Calculated properties

A C(Ga)-S(N) pair in GaN was studied in HSE06 (remark: the host may rearrange around C_Ga–S_N(0)), where its pairing energy for (C(Ga)–S(N))^{0} from C(Ga)^{+} + S(N)^{+} + 2 e⁻ (positive = bound) equals 1.34 eV.
Within HSE06, a Hf(In)-W(In) pair in ZnGaInO4 (space group No. 10) (ordered alloy) (remark: Hf_In–W_In(+4) may not be converged; W_In(+3) may not be converged) is found to have a pairing energy for Fermi level at the valence band maximum (positive = bound) of -0.53 eV and a pairing energy for Fermi level in the middle of the gap (positive = bound) of -0.53 eV.
A Si(Hf)-O(i) pair in polar orthorhombic HfO2 (space group No. 29) was studied in r2SCAN, where its pairing energy for (Si(Hf)–O(i))^{+} from Si(Hf)^{+} + O(i)^{0} (positive = bound) equals 1.10 eV, its pairing energy for (Si(Hf)–O(i))^{0} from Si(Hf)^{0} + O(i)^{0} (positive = bound) equals 0.86 eV and its pairing energy for (Si(Hf)–O(i))^{2-} from Si(Hf)^{0} + O(i)^{2-} (positive = bound) equals 1.04 eV.
Within r2SCAN, a Se(As)-Sn(Ga) pair in GaAs is found to have a pairing energy for (Se(As)–Sn(Ga))^{2+} from Se(As)^{+} + Sn(Ga)^{+} (positive = bound) of -0.46 eV.
Nb on W's site next to a vacancy of W in 2H-WS2 (space group P63/mmc) was studied in HSE06, where its pairing energy for Fermi level at the valence band maximum (positive = bound) equals 0.23 eV, its pairing energy for Fermi level in the middle of the gap (positive = bound) equals -0.21 eV and its pairing energy for neutral defects (positive = bound) equals 0.23 eV.
Within r2SCAN, Ge on Si's site next to a vacancy of Si in 4H-SiC (space group P63mc) (remark: Ge_Si–v_Si(0) can rearrange into a lower defect; Ge_Si–v_Si can rearrange into a lower defect; v_Si can rearrange into a lower defect) is found to have a pairing energy for (Ge(Si)–Vac(Si))^{0} from Ge(Si)^{0} + Vac(Si)^{0} (positive = bound) of -0.03 eV.
Within HSE06, B on C's site next to Sn on C's site in C (space group Fd-3m) is found to have a pairing energy for Fermi level at the valence band maximum (positive = bound) of 2.64 eV, a pairing energy for Fermi level in the middle of the gap (positive = bound) of -1.07 eV, a pairing energy for Fermi level at the conduction band minimum (positive = bound) of -1.07 eV and a pairing energy for neutral defects (positive = bound) of 1.37 eV.
A Cl(S)-P(S) pair in 2H-MoS2 was studied in HSE06, where its pairing energy for Fermi level at the valence band maximum (positive = bound) equals 0.50 eV, its pairing energy for Fermi level in the middle of the gap (positive = bound) equals 0.50 eV, its pairing energy for Fermi level at the conduction band minimum (positive = bound) equals 0.01 eV and its pairing energy for neutral defects (positive = bound) equals 1.39 eV.
A C(Si)-K(i) pair in α-quartz SiO2 was studied in PBE0 (remark: the host may rearrange around C_Si–K_i(-1); the host may rearrange around K_i(-1)), where its pairing energy for (C(Si)–K(i))^{-} from C(Si)^{0} + K(i)^{-} (positive = bound) equals 2.20 eV.
Within HSE06, an As(Ge)-S(Ge) pair in Ge is found to have a pairing energy for Fermi level at the valence band maximum (positive = bound) of 0.29 eV, a pairing energy for Fermi level in the middle of the gap (positive = bound) of 0.96 eV, a pairing energy for Fermi level at the conduction band minimum (positive = bound) of 1.04 eV and a pairing energy for neutral defects (positive = bound) of 1.04 eV.
An Al(Y)-Ge(Y) pair in C-type Y2O3 was studied in r2SCAN, where its pairing energy for (Al(Y)–Ge(Y))^{2+} from Al(Y)^{+} + Ge(Y)^{+} (positive = bound) equals 0.56 eV, its pairing energy for (Al(Y)–Ge(Y))^{+} from Al(Y)^{0} + Ge(Y)^{+} (positive = bound) equals 0.54 eV and its pairing energy for (Al(Y)–Ge(Y))^{-} from Al(Y)^{0} + Ge(Y)^{-} (positive = bound) equals 0.69 eV.
Within HSE06, a Hf(La)-Sr(La) pair in A-type La2O3 (remark: the host may rearrange around Sr_La(+1)) is found to have a pairing energy for Fermi level at the host's own trapped hole's level (positive = bound) of 0.34 eV.
Within HSE06, a Mg(Hf)-Si(Hf) pair in ZrHfO4 (space group No. 7) (ordered alloy) (remark: the host may rearrange around Mg_Hf–Si_Hf(0)) is found to have a pairing energy for (Mg(Hf)–Si(Hf))^{0} from Mg(Hf)^{-} + Si(Hf)^{+} (positive = bound) of 1.78 eV.
Within r2SCAN, a Mg(Ga)-Vac(Ga) pair in GaP (remark: Mg_Ga–v_Ga can rearrange into a lower defect; v_Ga can rearrange into a lower defect) is found to have a pairing energy for (Mg(Ga)–Vac(Ga))^{2-} from Mg(Ga)^{-} + Vac(Ga)^{-} (positive = bound) of 0.03 eV, a pairing energy for (Mg(Ga)–Vac(Ga))^{3-} from Mg(Ga)^{-} + Vac(Ga)^{2-} (positive = bound) of -0.35 eV and a pairing energy for (Mg(Ga)–Vac(Ga))^{4-} from Mg(Ga)^{-} + Vac(Ga)^{3-} (positive = bound) of -0.92 eV.
An In(Ga)-H(i) pair in monoclinic Ga2O3 was studied in r2SCAN, where its pairing energy for (In(Ga)–H(i))^{+} from In(Ga)^{0} + H(i)^{+} (positive = bound) equals 0.05 eV.
Within r2SCAN, an As(Si)-N(Si) pair in Si is found to have a pairing energy for (As(Si)–N(Si))^{0} from As(Si)^{+} + N(Si)^{-} (positive = bound) of 1.53 eV.
Within HSE06, a Vac(Mg)-Vac(Mg) pair in MgO (remark: v_Mg–v_Mg(-4) may not be converged) is found to have a pairing energy for Fermi level in the middle of the gap (positive = bound) of -1.79 eV and a pairing energy for Fermi level at the conduction band minimum (positive = bound) of -1.79 eV.
Within HSE06, a F(O)-Sr(Zr) pair in monoclinic ZrO2 (space group No. 14) is found to have a pairing energy for (F(O)–Sr(Zr))^{-} from F(O)^{+} + Sr(Zr)^{2-} (positive = bound) of 0.86 eV.
A F(O)-Hf(Al) pair in sapphire (Al2O3) was studied in HSE06, where its pairing energy for (F(O)–Hf(Al))^{2+} from F(O)^{+} + Hf(Al)^{+} (positive = bound) equals -0.57 eV, its pairing energy for (F(O)–Hf(Al))^{+} from F(O)^{+} + Hf(Al)^{0} (positive = bound) equals 0.22 eV, its pairing energy for (F(O)–Hf(Al))^{0} from F(O)^{+} + Hf(Al)^{-} (positive = bound) equals 1.32 eV, its pairing energy for (F(O)–Hf(Al))^{-} from F(O)^{-} + Hf(Al)^{0} (positive = bound) equals 2.29 eV and its pairing energy for (F(O)–Hf(Al))^{2-} from F(O)^{-} + Hf(Al)^{-} (positive = bound) equals 2.51 eV.
Within HSE06, a B(Al)-C(N) pair in AlN is found to have a pairing energy for Fermi level in the middle of the gap (positive = bound) of 0.47 eV, a pairing energy for Fermi level at the conduction band minimum (positive = bound) of 0.47 eV and a pairing energy for neutral defects (positive = bound) of 0.78 eV.
An Y(Ca)-Y(Ca) pair in CaF2 (space group No. 225) was studied in HSE06 (remark: the host may rearrange around Y_Ca–Y_Ca(0)), where its pairing energy for neutral defects (positive = bound) equals 1.10 eV.
Al on Sc's site next to N on O's site in cubic Sc2O3 (space group Ia-3) was studied in HSE06 (remark: Al_Sc–N_O(+5) can rearrange into a lower defect; the host may rearrange around Al_Sc–N_O(+5)), where its pairing energy for (Al(Sc)–N(O))^{5+} from Al(Sc)^{+} + N(O)^{4+} (positive = bound) equals 0.64 eV.
Within HSE06, a Cu(Zn)-Li(Zn) pair in ZnO (remark: a level of Li_Zn(0) may be missing; Li_Zn probably holds its hole too weakly here) is found to have a pairing energy for Fermi level at the valence band maximum (positive = bound) of 0.44 eV and a pairing energy for neutral defects (positive = bound) of 0.64 eV.
Within HSE06, Ga on Ti's site next to Mg on Ti's site in rutile TiO2 (space group P42/mnm) (remark: sensitive to the host's soft mode; the host may rearrange around Ga_Ti–Mg_Ti(+2)) is found to have a pairing energy for Fermi level at the host's own trapped hole's level (positive = bound) of 0.19 eV.
A P(Ge)-Si(Ge) pair in alpha-quartz GeO2 (space group No. 152) was studied in PBE0 (remark: P_Ge–Si_Ge(-1) has rearranged away from the named sites; the host may rearrange around P_Ge–Si_Ge(-1); the host may rearrange around P_Ge(-1)), where its pairing energy for (P(Ge)–Si(Ge))^{-} from P(Ge)^{-} + Si(Ge)^{0} (positive = bound) equals 0.02 eV.
Within PBE0, a Mo(In)-F(i) pair in c-In2O3 (remark: F_i can rearrange into a lower defect) is found to have a pairing energy for (Mo(In)–F(i))^{+} from Mo(In)^{2+} + F(i)^{-} (positive = bound) of 0.96 eV and a pairing energy for (Mo(In)–F(i))^{0} from Mo(In)^{+} + F(i)^{-} (positive = bound) of 0.71 eV.